{"compound": "AlLuO3", "space_group": "P3m1, no. 156", "method": "DFT-PBEsol", "volume per atom [A^3/atom]": 11.4}
{"compound": "In6Se5S", "system": "sheet", "method": "HSE06@PBE", "calculated band gap [eV]": 2.24}
{"compound": "Sn6S5Se", "space_group": "Amm2, no. 38", "method": "DFT (LDA)", "volume per atom [A^3/atom]": 23.0}
{"compound": "BaSrZr2O6", "space_group": "P4/mmm", "system": "-4.5% biaxial strain in the (001) plane", "method": "PBE0@PBE", "calculated Eg (direct) [eV]": 5.954}
{"compound": "GeSnSSe", "space_group": "R3m, no. 160", "method": "optB88-vdW", "bulk elastic modulus [GPa]": 36}
{"compound": "CdSeMoO6", "system": "atomically thin sheet, +3% biaxial strain in its plane", "method": "DFT-PBEsol", "E_vac − E_VBM [eV]": 8.44}
{"compound": "PtGe3Se3Te", "space_group": "P4/mmm", "system": "-1% uniaxial strain along [110]", "method": "DFT-PBEsol", "remark": "doubtful", "density of electronic states g(E) within roughly 0.2 eV on either side of the Fermi level [states/eV per atom]": 0.250}
{"compound": "CdZn4O5", "space_group": "Imm2", "method": "DFT-PBE", "heat of formation [eV atom⁻¹]": -1.48}
{"compound": "Pr3InO", "space_group": "Pm-3m, no. 221", "method": "WC", "density of electronic states g(E) within roughly 0.2 eV on either side of the Fermi level [states/eV per atom]": 5.046, "spin polarization P close to the Fermi level [%]": 88.85, "max. atomic spin moment ms [μB]": 2.152}
{"compound": "BYNO", "space_group": "Fm-3m, no. 225", "system": "+0.75% biaxial strain in the (001) plane", "method": "DFT-r2SCAN", "remark": "doubtful", "me* [m_e]": 0.71}
{"compound": "MgCd4ZnTe6", "space_group": "Cm, no. 8", "method": "DFT-PBE", "heat of formation [eV atom⁻¹]": -0.52}
{"compound": "AlGa3B4N4P4", "space_group": "P-6m2, no. 187", "system": "+2% biaxial strain in the (0001) plane", "method": "PBE+D3(BJ)", "remark": "doubtful: the gap is so narrow that the bands may be inverted", "hole effective mass (harmonic mean over directions) [m_e]": 0.258}